Crystal  Symmetry  System  Method  Remark  Result
MgAg2TeSe4  Imma, orthorhombic  (010) in-plane biaxial strain of -0.5%  r²SCAN  -  distance from selenium to the furthest atom in its first coordination sphere 2.890 Å; out-of-plane strain ε⊥ for the (010) orientation 0.544 %
PdAuCu2In8  I4/mmm, tetragonal  -  AM05  doubtful: it includes the strain energy of another functional's geometry  formation energy from the elements -0.1 eV/atom
Co2Pt2Cu3  R3m  -  MACE-MPA-0 (machine-learned potential)  -  average volume per atom 13 Å3/atom
In7N2P2Sb3  R3m, rhombohedral  -  WC  -  theoretical energy gap 0.0 eV